Simulation summary

With r2SCAN, we obtain for an In atom (bonded to 6 O; 3.79 Å from the defect) at an O vacancy (charge +2; the missing O was bonded to 1 In and 3 Zn; nearest metals Zn at 1.9 Å, Zn at 2.1 Å, In at 2.6 Å, Zn at 2.9 Å and Ga at 3.3 Å) in a-InGaZnO4 (cooling rate 270 K/ps) (remark: not checked against measurements; a learned potential made the glass; includes a lasting rearrangement of the glass; without the cell's charged background, about 0.2 eV higher per unit of positive charge; with the core hole its sign may differ) an initial-state chemical shift of the In 1s binding energy from its mean in the defect-free film of -0.06 eV and a defect-induced initial-state shift in the In 1s binding energy of the same atom of 0.27 eV.